First-principles data

1. monoclinic Ga2Mn2Sn (C2/m): r2SCAN meta-GGA stiffness coefficient c44 33.1 GPa, stiffness coefficient c55 11.1 GPa, stiffness coefficient c66 40.0 GPa, stiffness coefficient c15 4.5 GPa, stiffness coefficient c25 -12.4 GPa, stiffness coefficient c35 0.0 GPa
2. tetragonal Al3BaSr2Zn6 (P4/mmm): r2SCAN meta-GGA cell volume per atom 23.0 A^3/atom
3. hexagonal InPdZr (P-62m): r2SCAN meta-GGA small-sphere absorption in water over the 400–700 nm range 13 μm²/μm³, small-sphere absorption in water over the 700–1350 nm range 3.5 μm²/μm³
4. SrTcO4I (C2/m): r2SCAN+rVV10 shifted to the HSE06 gap refractive index (589 nm, nearly ⊥ ab plane) 2.11, refractive index at 589 nm for light polarized along b 2.31, refractive index at 589 nm for light polarized at 9° to a 2.36
5. orthorhombic AlCaCu4 (Cmmm): r2SCAN meta-GGA stiffness coefficient c44 40.9 GPa, stiffness coefficient c55 54.3 GPa, stiffness coefficient c66 40.2 GPa
6. tetragonal Ge6MgRh4 (I-42m): r2SCAN meta-GGA CIE 1976 lightness 75, CIELAB red-green coordinate a* -2, CIELAB b* (+ yellow, − blue) 2, CIELAB chroma C* 2
7. tetragonal Ni5SbTi (P4/mmm): r2SCAN meta-GGA R(450 nm) 61 %, R(550 nm) 67 %, R(633 nm) 69 %, R(650 nm) 70 %
8. monoclinic Au8CuIn2 (C2/m): r2SCAN meta-GGA density of states at the Fermi level 0.27 per eV per atom